Simulation summary

phonons alone in r²SCAN, at 300 K predicts that Zn₂Pd₅Pr [I4/mmm, tetragonal] has an electronic mean free path ℓ at T = 300 K calculated with r²SCAN of 14.1 nm. phonons alone in r²SCAN, at 300 K predicts that YbZnGe [P63mc] has an electronic mean free path ℓ at T = 300 K calculated with r²SCAN of 17.1 nm. phonons alone in r²SCAN, at 300 K gives NiCu2Zn [P4/mmm] an electronic mean free path ℓ at T = 300 K calculated with r²SCAN of 29.3 nm. phonons alone in r²SCAN, at 300 K predicts that Al₅AgLi₂ [P4/mmm, tetragonal] has an electronic mean free path ℓ at T = 300 K calculated with r²SCAN of 15.8 nm. phonons alone in r²SCAN, at 300 K predicts that PdNaH₃ [Pm-3m, cubic] has an electronic mean free path ℓ at T = 300 K calculated with r²SCAN of 64.4 nm. phonons alone in r²SCAN, at 300 K predicts that KIr2P2 [I4/mmm] has an electronic mean free path ℓ at T = 300 K calculated with r²SCAN of 12.3 nm. phonons alone in r²SCAN, at 300 K predicts that BeRh₂Ti [Fm-3m, cubic] has an electronic mean free path ℓ at T = 300 K calculated with r²SCAN of 57.7 nm. phonons alone in r²SCAN, at 300 K predicts that LaAl2Si2 [P-3m1] has an electronic mean free path ℓ at T = 300 K calculated with r²SCAN of 9.1 nm. phonons alone in r²SCAN, at 300 K gives Ga₂NbZr₃ [P-3m1, trigonal] an electronic mean free path ℓ at T = 300 K calculated with r²SCAN of 3.5 nm. phonons alone in r²SCAN, at 300 K gives AlTiCu₂ [Fm-3m, cubic] an electronic mean free path ℓ at T = 300 K calculated with r²SCAN of 7.6 nm. phonons alone in r²SCAN, at 300 K gives Cu₂CaLiSb₂ [P-3m1, trigonal] an electronic mean free path ℓ at T = 300 K calculated with r²SCAN of 9.5 nm. phonons alone in r²SCAN, at 300 K gives LiMgBe4 [F-43m] an electronic mean free path ℓ at T = 300 K calculated with r²SCAN of 18.7 nm. phonons alone in r²SCAN, at 300 K predicts that Be₈Sc₃Si₂P₆ [P-3m1, trigonal] has an electronic mean free path ℓ at T = 300 K calculated with r²SCAN of 11.7 nm. phonons alone in r²SCAN, at 300 K gives C15 Pt₂Na an electronic mean free path ℓ at T = 300 K calculated with r²SCAN of 13.0 nm. phonons alone in r²SCAN, at 300 K predicts that Ru₂CsP₂ [I4/mmm, tetragonal] has an electronic mean free path ℓ at T = 300 K calculated with r²SCAN of 11.2 nm. phonons alone in r²SCAN, at 300 K gives Zn₂Cu₂NiCa [Amm2, orthorhombic] an electronic mean free path ℓ at T = 300 K calculated with r²SCAN of 11.1 nm. phonons alone in r²SCAN, at 300 K predicts that rock-salt thorium mononitride has an electronic mean free path ℓ at T = 300 K calculated with r²SCAN of 4.6 nm. phonons alone in r²SCAN, at 300 K gives NiSc [Pm-3m, cubic] an electronic mean free path ℓ at T = 300 K calculated with r²SCAN of 8.9 nm. phonons alone in r²SCAN, at 300 K predicts that Zr₂CN [R-3m, rhombohedral] has an electronic mean free path ℓ at T = 300 K calculated with r²SCAN of 8.7 nm. phonons alone in r²SCAN, at 300 K gives GaZn₃La [I4mm, tetragonal] an electronic mean free path ℓ at T = 300 K calculated with r²SCAN of 8.8 nm. phonons alone in r²SCAN, at 300 K predicts that Pt2Ga3 [P-3m1] has an electronic mean free path ℓ at T = 300 K calculated with r²SCAN of 7.8 nm. phonons alone in r²SCAN, at 300 K predicts that Ru₂TiHf [P4/mmm, tetragonal] has an electronic mean free path ℓ at T = 300 K calculated with r²SCAN of 42.9 nm. phonons alone in r²SCAN, at 300 K predicts that Lu₃As₂Te [P6₃/mmc, hexagonal] has an electronic mean free path ℓ at T = 300 K calculated with r²SCAN of 14.8 nm. phonons alone in r²SCAN, at 300 K gives Ga₂La₂I [P6₃/mmc, hexagonal] an electronic mean free path ℓ at T = 300 K calculated with r²SCAN of 5.4 nm. phonons alone in r²SCAN, at 300 K predicts that Li2Pt2B [Pbam] has an electronic mean free path ℓ at T = 300 K calculated with r²SCAN of 17.0 nm. phonons alone in r²SCAN, at 300 K predicts that LaNiSi [I41md] has an electronic mean free path ℓ at T = 300 K calculated with r²SCAN of 2.3 nm. phonons alone in r²SCAN, at 300 K predicts that rock-salt tantalum carbide [Fm-3m, cubic] has an electronic mean free path ℓ at T = 300 K calculated with r²SCAN of 3.7 nm. phonons alone in r²SCAN, at 300 K gives purple plague (AuAl₂) [Fm-3m, cubic] an electronic mean free path ℓ at T = 300 K calculated with r²SCAN of 18.3 nm. phonons alone in r²SCAN, at 300 K predicts that ZrRuSb [F-43m] has an electronic mean free path ℓ at T = 300 K calculated with r²SCAN of 1.7 nm. phonons alone in r²SCAN, at 300 K predicts that Pt2InBi [P-6m2] has an electronic mean free path ℓ at T = 300 K calculated with r²SCAN of 10.9 nm. phonons alone in r²SCAN, at 300 K gives antiperovskite InLu₃N [Pm-3m, cubic] an electronic mean free path ℓ at T = 300 K calculated with r²SCAN of 9.9 nm. phonons alone in r²SCAN, at 300 K predicts that Be₇Os₂LiSi₂ [R3m, rhombohedral] has an electronic mean free path ℓ at T = 300 K calculated with r²SCAN of 3.9 nm.